compound & space group & system & theory & remark & result \\
\hline
triclinic Pb2SnSeTe2 & P1 & neutral Pb on the Sn site (Pb_{Sn}) (next to 1 Se and 5 Te), 24-atom supercell, referenced to the pure elements & optB88-vdW & doubtful: it includes the strain energy of another functional's geometry & ΔEf -0.16 eV \\
HfZrAg & I4mm & (100) surface, 4.8 Å film & DFT (PBEsol) & - & DOS within ~0.2 eV of EF 1.300 states/eV per atom \\
trigonal Hg3SeTe2 & P3m1 & Te-site Sb (Sb_{Te}) (site 3 of 4), 1/16 substitution & r2SCAN meta-GGA & doubtful: the moment doesn't fit the electron count, so bands are partly filled on this k-mesh & computed HOMO-LUMO gap 0.000 eV \\
BaMo2F8 & Immm & (010) surface, 12.5 Å film & HSEsol & not the ground state & VBM depth below vacuum 6.36 eV \\